{"formula": "Br in place of one Al atom 4.9 Å below the Al/Sc-terminated Al3Sc(111) surface", "xc": "rev-vdW-DF2", "remark": "this method missed its lab check on pure metals", "substitution energy (Br taken from gaseous HBr minus ½ H2, Al returned to solid Al) [eV]": 1.53}
{"formula": "4H-SiC (P63mc) with N on 6.25% of the C sites (3.0×10²¹ cm⁻³)", "case": "periodic array of neutral dopants, site beside 4 Si (quasi-cubic), at the undoped r2SCAN lattice, site symmetry 3m", "xc": "r²SCAN", "remark": "not checked against measurements; another form is close in energy, and other methods may prefer it", "lattice strain along c if the cell were freed [%]": -0.189, "lattice strain perpendicular to c if the cell were freed [%]": -0.170, "linear lattice strain per dopant density [Å³]": -0.58, "calculated change in the band gap from the dopants' lattice strain alone [eV]": 0.001}
{"formula": "the reactant complex of the gas-phase protolysis RhCl(PF3)2 + HCOOH → Rh(HCOO)(PF3)2 + HCl", "case": "singlet", "xc": "r2SCAN-D4//ωB97X-D3(BJ)", "remark": "not checked against measurements", "enthalpy at 298 K relative to the separated reactants [kJ/mol]": -129.5}
{"formula": "fluorinated w-ZnO(10-10) (11.9 F/nm²)", "case": "reaction ZnCl2* → Zn vacancy + ZnCl2(g) at a top Zn atom (originally bonded to 4 F and 1 O), 1.34 nm² surface cell", "xc": "RPBE//r2SCAN+rVV10", "remark": "not checked against measurements; a state may be metastable; the surface is metastable, as it has a lower form", "desorption energy of the etch product [eV]": 0.86}
{"formula": "hydrogen-terminated Si(001)-2×1 surface", "case": "neutral Te atom on Si's site, 2.36 nm² surface cell", "xc": "r2SCAN+rVV10", "mean length of the Te atom's bonds to the host (in the ninth atomic layer) [Å]": 2.67, "mean length of the Te atom's bonds to the host (in the top atomic layer, without that site's H) [Å]": 2.64}
{"formula": "gas-phase dissociative electron attachment e⁻ + GaMe2(NSi2H6) → GaMe2⁻ + NSi2H6", "xc": "ωB97M-V//ωB97X-D3(BJ)", "remark": "not checked against measurements", "thermochemical threshold energy at 0 K [eV]": 3.31}
{"formula": "reaction W(NH2)3(g) + e⁻ → W(NH2)2⁺(g) + NH2(g) + 2e⁻", "xc": "B2GP-PLYP-D3(BJ)//ωB97X-D3(BJ)", "remark": "not checked against measurements", "thermochemical threshold energy at 0 K [eV]": 10.61}
{"formula": "rhombohedral GeTe", "sg": "R3m, rhombohedral", "case": "polar rhombohedral structure, in tension along [0001], other stresses relaxed", "xc": "HSE06 on r2SCAN geometries", "remark": "on a coarse k-mesh that may miss the band edges", "band gap (at r2SCAN's highest stress) [eV]": 0.80}